We ran r2SCAN+SOC on CuAu2Pd5 (I4/mmm) and found that its energy of formation is -0.09 eV/atom.

When Ga2InP3 (C2/m) is calculated with PET-OMAD-S (machine-learned potential), the energy of formation is -0.21 eV/atom.

When Zn2Sn2PBi2Sb (P1) is calculated with vdW-DF3-opt1 (remark: doubtful: it includes the strain energy of another functional's geometry), the energy of formation is 0.02 eV/atom.

When Ba2SrCaP2O (Immm) is calculated with WC (remark: doubtful: it includes the strain energy of another functional's geometry), the energy of formation is -1.65 eV/atom.

When ordered PbSe0.5Te0.5 (Pmmn) is calculated with HSE06, the energy of formation is -0.52 eV/atom.

When TiZr3Hf4O4 (Cm) is calculated with PBEsol, the energy of formation is -1.84 eV/atom.

We ran r²SCAN on Hf8Co4Cu3Rh (I4/mmm) and found that its energy of formation is -0.37 eV/atom.

We ran PBEsol on VNb3N5 (Cm) and found that its energy of formation is -1.22 eV/atom.

When Sr2IrN2 (I4/mmm) is calculated with vdW-DF-cx (remark: doubtful: it includes the strain energy of another functional's geometry), the energy of formation is -0.68 eV/atom.

When TiVGe (P4/nmm) is calculated with PBEsol, the energy of formation is -0.63 eV/atom.

When Cd3Mg2STe4 (Imm2) is calculated with PBEsol, the energy of formation is -0.62 eV/atom.

When WCr5 (C2/m) is calculated with HSE06 (remark: doubtful: it includes the strain energy of another functional's geometry), the energy of formation is 0.91 eV/atom.

When Hf3Ti4C3N4 (I4mm) is calculated with r²SCAN, the energy of formation is -1.55 eV/atom.

We ran r2SCAN+SOC on Sc2SbS (R3m) and found that its energy of formation is -1.53 eV/atom.

We ran PBEsol+D3(BJ) on ordered In0.5Ga0.5Se (Pmm2) (remark: doubtful: it includes the strain energy of another functional's geometry) and found that its energy of formation is -0.43 eV/atom.

We ran rev-vdW-DF2 on a sheet of TiSn2Pt2Se10 (C2/m) (1 layer) (remark: doubtful: it includes the strain energy of another functional's geometry) and found that its energy of formation is -0.39 eV/atom.